DFT results

formula	symmetry	system	method	remark	result
Sn2Ge3Si7	Cm, #8	+3% uniaxial strain along [001]	r²SCAN	-	density of states within about 0.4 eV of the Fermi level 0.169 states/eV per atom; energy relative to the unstrained cell 9.406 meV/atom; uniaxial stress, positive in tension 4.373 GPa
Pb3ZrPtSe7	I4mm, #107	-	PBEsol	-	density of states within about 0.4 eV of the Fermi level 0.337 states/eV per atom
ZrTa7C8	P2/m, #10	at 7.5 GPa	rSCAN	-	density of states within about 0.4 eV of the Fermi level 0.295 states/eV per atom
La438	I4/mmm, #139	-1% biaxial strain in the (001) plane	PBE	doubtful	density of states within about 0.4 eV of the Fermi level 0.231 states/eV per atom
V2TaNbO8	Immm, #71	-0.8% uniaxial strain along [001]	PBE	-	density of states within about 0.4 eV of the Fermi level 0.519 states/eV per atom; spin polarisation near the Fermi level 88.04 %; largest spin moment on one atom 1.675 μB; energy relative to the unstrained cell 0.928 meV/atom; uniaxial stress, positive in tension -2.544 GPa
AlGaNAs	Cm, #8	Cm order with 56% unlike pairs	r²SCAN	-	density of states within about 0.4 eV of the Fermi level 0.105 states/eV per atom; energy relative to the Cm order with 67% unlike pairs -24.26 meV/atom
Mo3ReS8	P-6m2, #187	-	PBE	-	density of states within about 0.4 eV of the Fermi level 0.255 states/eV per atom; spin polarisation near the Fermi level 12.49 %; largest spin moment on one atom 0.278 μB
Pt3Ir5Si4	P3m1, #156	on the lattice of Pt3Ni5Si4	PBEsol	-	density of states within about 0.4 eV of the Fermi level 0.395 states/eV per atom
Sn2SiGeSe8	P-1	at 1 GPa	PBEsol	-	density of states within about 0.4 eV of the Fermi level 0.259 states/eV per atom
Pt2SSe3	P-3m1	P-3m1 order with 25% unlike pairs	PBE+D3(BJ)	-	density of states within about 0.4 eV of the Fermi level 0.234 states/eV per atom
HfMo2ReS8	P3m1	-	PBE	-	density of states within about 0.4 eV of the Fermi level 0.274 states/eV per atom
Y5Pb3	P63/mcm, #193	-	SCAN	-	density of states within about 0.4 eV of the Fermi level 0.593 states/eV per atom
MoReS2Se2	P3m1, #156	-	r²SCAN	-	density of states within about 0.4 eV of the Fermi level 0.411 states/eV per atom
WTiMo2Te8	Pmm2	-	rev-vdW-DF2	-	density of states within about 0.4 eV of the Fermi level 0.445 states/eV per atom
rock-salt cadmium(II) oxide	-	-	PBE+D3(BJ)	doubtful	density of states within about 0.4 eV of the Fermi level 0.045 states/eV per atom
TiTaNiAl9	Fmm2, #42	-	PBE	-	density of states within about 0.4 eV of the Fermi level 0.492 states/eV per atom
WTi2VO8	Pmmm, #47	-1.5% uniaxial strain along [100]	PW91	-	density of states within about 0.4 eV of the Fermi level 0.466 states/eV per atom; spin polarisation near the Fermi level 54.64 %; largest spin moment on one atom 1.272 μB; energy relative to the unstrained cell 2.268 meV/atom; uniaxial stress, positive in tension -4.397 GPa
ordered Ni2Ge0.25Si0.75	Pm, #6	-	PW91	-	density of states within about 0.4 eV of the Fermi level 0.427 states/eV per atom
ordered Sn0.25Ge0.375Si0.375	Cm, #8	+2.4% uniaxial strain along [100]	LDA	-	density of states within about 0.4 eV of the Fermi level 0.065 states/eV per atom
B6N5P	Cm, #8	+0.8% biaxial strain in the (001) plane	rev-vdW-DF2	doubtful	density of states within about 0.4 eV of the Fermi level 0.101 states/eV per atom; energy relative to the unstrained cell 2.191 meV/atom
NbW3S8	Pmm2, #25	+1.2% biaxial strain in the (010) plane	PBE+D3(BJ)	-	density of states within about 0.4 eV of the Fermi level 0.225 states/eV per atom; energy relative to the unstrained cell 4.526 meV/atom; mean in-plane stress, positive in tension 3.278 GPa
IrPtCu9Al	Imm2, #44	-4.5% biaxial strain in the (001) plane	PW91	-	density of states within about 0.4 eV of the Fermi level 0.383 states/eV per atom
FeNi3S8	R-3, #148	-	LDA (VWN)	-	density of states within about 0.4 eV of the Fermi level 0.684 states/eV per atom
ordered Ba0.5Sr0.5Au5	P6/mmm, #191	+1.6% uniaxial strain along [0001]	WC	-	density of states within about 0.4 eV of the Fermi level 0.339 states/eV per atom
CrSe2	Fd-3m	-	rev-vdW-DF2	-	density of states within about 0.4 eV of the Fermi level 0.636 states/eV per atom; spin polarisation near the Fermi level 67.54 %; largest spin moment on one atom 2.485 μB; energy relative to the octahedral (1T) structure 30.33 meV/atom
TaMo3S7Te	Cm	-1.5% biaxial strain in the (100) plane	r2SCAN+rVV10	doubtful	density of states within about 0.4 eV of the Fermi level 0.252 states/eV per atom
Hf4CN3	I4/mmm, #139	-	r²SCAN	-	density of states within about 0.4 eV of the Fermi level 0.237 states/eV per atom; energy relative to the C2/m order with 46% unlike pairs -0.337 meV/atom
cubic Mn3Ga	Fm-3m	no spin	PBEsol	-	density of states within about 0.4 eV of the Fermi level 1.647 states/eV per atom; energy relative to the ferromagnetic start 48.54 meV per Mn atom
Au10CdSn	C2, #5	+1.5% biaxial strain in the (001) plane, other dimensions held	PBE	-	density of states within about 0.4 eV of the Fermi level 0.297 states/eV per atom; energy relative to the unstrained cell 6.586 meV/atom; mean in-plane stress, positive in tension 3.687 GPa
NbWTi2O8	Immm	+4.5% uniaxial strain along [100]	vdW-DF-cx	-	density of states within about 0.4 eV of the Fermi level 0.619 states/eV per atom; energy relative to the unstrained cell 17.73 meV/atom; uniaxial stress, positive in tension 10.88 GPa
W2V2Se3Te5	P3m1, #156	spins alternating (0001) planes	PBEsol	-	density of states within about 0.4 eV of the Fermi level 0.387 states/eV per atom; largest spin moment on one atom 0.759 μB
Ti4PtNi3Si4	Pm	-	r²SCAN	doubtful: the average over energy may be far from the value at the Fermi level itself, and can even change the other way	density of states within about 0.4 eV of the Fermi level 0.455 states/eV per atom